Computed values

## Rh in Fm-3m, Os migration by the vacancy mechanism, on Rh's site, paired with a vacancy of Rh
r²SCAN results
q$_{Bader}$(Os) at the transition state: 0.27 e
transition-state osmium magnetic moment: 1.11 μB
defect relaxation volume in the saddle-point configuration: -1.2 Å^3
minimum Os-Rh distance at the transition state: 2.44 Å

## molybdenum carbide Mo$_{2}$C in Pbcn, No. 60, osmium hopping between interstitial positions, a < c < b
r²SCAN results
Bader charge on Os in the most stable configuration: -0.45 e
magnetic moment of Os in the lowest-energy state: 0 μB
defect relaxation volume in the ground state: 17.1 Å^3
shortest Os-C distance in the lowest-energy state: 2.21 Å
shortest Os-Mo distance in the lowest-energy state: 2.29 Å

## Ru-Ti compound RuTi in Pm$\bar{3}$m, No. 221, Os$_{Ti}$ defect
r²SCAN results
Os Bader charge: -0.61 e
μ(Os): 0 μB
trace of the relaxation volume tensor: -1.3 Å^3
minimum Os-Ru distance: 2.69 Å
minimum Os-Ti distance: 2.99 Å

## niobium silicide NbSi$_{2}$ in P6$_{2}$22, No. 180, Os$_{Si}$ defect
r²SCAN results
Os Bader charge: -1.08 e
μ(Os): 0 μB
trace of the relaxation volume tensor: 4.1 Å^3
minimum Os-Si distance: 2.54 Å
minimum Os-Nb distance: 2.66 Å

## Nb in Im$\bar{3}$m, No. 229, vacancy-assisted osmium migration, occupying the Nb lattice site, associated with a missing Nb atom
r²SCAN results
Bader charge on Os in the most stable configuration: -1.94 e
magnetic moment of Os in the lowest-energy state: 0 μB
defect relaxation volume in the ground state: -13.1 Å^3
shortest Os-Nb distance in the lowest-energy state: 2.77 Å

## tantalum nitride Ta$_{2}$N in P$\bar{3}$1m, No. 162, vacancy-assisted osmium migration, occupying the Ta lattice site, associated with a missing Ta atom
r²SCAN results
Bader charge on Os in the most stable configuration: -0.38 e
magnetic moment of Os in the lowest-energy state: 0 μB
defect relaxation volume in the ground state: -6.7 Å^3
shortest Os-N distance in the lowest-energy state: 2.06 Å

## RhAl in Pm-3m, Os migration by the vacancy mechanism, starting from Os on Al's site and a vacancy of Al, whose lowest pair has Os moved to Rh's site
r²SCAN results
Bader charge on Os in the most stable configuration: -2.24 e
magnetic moment of Os in the lowest-energy state: 0 μB
defect relaxation volume in the ground state: -3.3 Å^3
shortest Os-Al distance in the lowest-energy state: 2.54 Å
shortest Os-Rh distance in the lowest-energy state: 2.56 Å